DFT (r2SCAN) gives RbNaCO3 (P6_3/mmc) a single-particle level of the hole polaron measured from the VBM of 1.94 eV and a self-trapped hole (STH) binding energy of 0.84 eV. DFT (r2SCAN) predicts that AlHF2 (C2/c) has a single-particle level of the hole polaron measured from the VBM of 4.24 eV and a self-trapped hole (STH) binding energy of 1.69 eV. DFT (r2SCAN) predicts that K3NaMo2O8 (C2/c) has a single-particle level of the hole polaron measured from the VBM of 3.44 eV and a self-trapped hole (STH) binding energy of 1.02 eV. r2SCAN+rVV10 gives KCl·H2O (Pmma) a single-particle level of the hole polaron measured from the VBM of 3.35 eV and a self-trapped hole (STH) binding energy of 1.21 eV. DFT (r2SCAN) predicts that ErVO4 (I41/a) has a single-particle level of the hole polaron measured from the VBM of 1.05 eV and a self-trapped hole (STH) binding energy of 0.28 eV. DFT (r2SCAN) gives Tm(SeO3)Cl (Pnma) a single-particle level of the hole polaron measured from the VBM of 1.75 eV and a self-trapped hole (STH) binding energy of 0.67 eV. DFT (r2SCAN) gives LiDyO2 (Pnma) a single-particle level of the hole polaron measured from the VBM of 1.62 eV and a self-trapped hole (STH) binding energy of 0.54 eV. DFT (r2SCAN) predicts that KHo(CO3)2 (C2/c) has a single-particle level of the hole polaron measured from the VBM of 2.64 eV and a self-trapped hole (STH) binding energy of 0.94 eV. DFT (r2SCAN) gives ZrP2O7 (Pnnm) a single-particle level of the hole polaron measured from the VBM of 2.39 eV and a self-trapped hole (STH) binding energy of 0.89 eV. DFT (r2SCAN) gives Cs3Li2F5 (I4/mmm) a single-particle level of the hole polaron measured from the VBM of 5.21 eV and a self-trapped hole (STH) binding energy of 2.04 eV. r2SCAN+rVV10 predicts that thallium cadmium chloride (TlCdCl3) (Pnma) has a single-particle level of the hole polaron measured from the VBM of 1.16 eV, a self-trapped hole (STH) binding energy of 0.27 eV and an activation energy for hole hopping of 0.13 eV. DFT (r2SCAN) predicts that BaSbO2Cl (Cmcm) has a single-particle level of the hole polaron measured from the VBM of 1.36 eV and a self-trapped hole (STH) binding energy of 0.46 eV. r2SCAN+rVV10 predicts that RbSrCl3 (Pnma) has a single-particle level of the hole polaron measured from the VBM of 3.16 eV, a self-trapped hole (STH) binding energy of 1.21 eV and an activation energy for hole hopping of 0.27 eV. DFT (r2SCAN) predicts that Na2Y(CO3)2(OH) (C2/c) has a single-particle level of the hole polaron measured from the VBM of 2.91 eV and a self-trapped hole (STH) binding energy of 1.30 eV. DFT (r2SCAN) predicts that LiBr·H2O (Cmcm) has a single-particle level of the hole polaron measured from the VBM of 2.64 eV and a self-trapped hole (STH) binding energy of 0.95 eV. DFT (r2SCAN) predicts that BaY2Si3O10 (P2_1/m) has a single-particle level of the hole polaron measured from the VBM of 2.49 eV and a self-trapped hole (STH) binding energy of 1.07 eV. r2SCAN+rVV10 predicts that SI2O6 (C2/c) has a single-particle level of the hole polaron measured from the VBM of 1.56 eV and a self-trapped hole (STH) binding energy of 0.56 eV. DFT (r2SCAN) gives Na2MgCl4 (Pbam) a single-particle level of the hole polaron measured from the VBM of 2.95 eV and a self-trapped hole (STH) binding energy of 1.03 eV.